compound & symmetry & case & theory & remark & result \\
\hline
ordered NaBr$_{0.75}$Cl$_{0.25}$ & Pm-3m & under 1.5 GPa & DFT-PBEsol & - & hole effective mass (harmonic mean over directions) 0.952 mₑ \\
Li$_{2}$TaNbO$_{6}$ & R-3 & - & DFT-PBE & - & hole effective mass (harmonic mean over directions) 1.794 mₑ \\
MgZnSc$_{4}$O$_{8}$ & F-43m & - & DFT-PBEsol & - & hole effective mass (harmonic mean over directions) 1.067 mₑ \\
Cd2Zn3S5 & R3m & - & DFT-PBEsol & - & hole effective mass (harmonic mean over directions) 0.405 mₑ \\
Zn$_{3}$S$_{2}$Se & P3m1 & - & GLLB-SC & - & hole effective mass (harmonic mean over directions) 0.430 mₑ \\
GeSi$_{2}$N$_{4}$ & R3m & under 4 GPa & DFT-PBEsol & - & hole effective mass (harmonic mean over directions) 0.837 mₑ \\
Li$_{4}$BaSe$_{2}$I$_{2}$ & P4/mmm & - & LAK & - & hole effective mass (harmonic mean over directions) 0.862 mₑ \\
BN & Fmm2 & -1% strain applied along the [010] axis & r2SCAN+rVV10 & - & hole effective mass (harmonic mean over directions) 0.922 mₑ; total energy per atom referenced to zero strain 0.281 meV per atom; stress along the uniaxial loading direction (positive for tension) -0.431 GPa \\
YAlGa$_{2}$N$_{4}$ & I-4 & -1.6% strain applied along the [001] axis & DFT-r2SCAN & - & hole effective mass (harmonic mean over directions) 1.678 mₑ; total energy per atom referenced to zero strain 0.773 meV per atom; stress along the uniaxial loading direction (positive for tension) -1.131 GPa \\
Li$_{2}$W$_{2}$O$_{7}$ & P-1 & (001) in-plane biaxial strain of -1% & optB88-vdW & doubtful & hole effective mass (harmonic mean over directions) 5.189 mₑ \\
ordered ZnSe$_{0.4}$Te$_{0.6}$ & Cm & - & r2SCAN+D4 & - & hole effective mass (harmonic mean over directions) 0.255 mₑ \\
scheelite-type ThGeO$_{4}$ & - & - & DFT-PBEsol & doubtful & hole effective mass (harmonic mean over directions) 1.633 mₑ \\
Cd$_{3}$Ga$_{2}$SnO$_{8}$ & Cm & (100) in-plane biaxial strain of +1% & DFT-PBE & doubtful & hole effective mass (harmonic mean over directions) 1.458 mₑ \\
Ga$_{4}$Al$_{2}$P$_{3}$As$_{3}$ & P3m1 & - & DFT-r2SCAN & - & hole effective mass (harmonic mean over directions) 0.259 mₑ \\
Ba$_{3}$HfTi$_{2}$O$_{9}$ & Cmmm & - & DFT-PBE & - & hole effective mass (harmonic mean over directions) 1.222 mₑ \\
BaSrTi$_{2}$O$_{6}$ & R3m & (0001) in-plane biaxial strain of +2% & PBE+U & - & hole effective mass (harmonic mean over directions) 1.240 mₑ \\